Calculated properties

Q: What does EAM (force field) give for MoNi₄Cu [I422, No. 97] (remark: without LO-TO splitting)?
A: The top zone-centre optical mode is 340 cm^-1.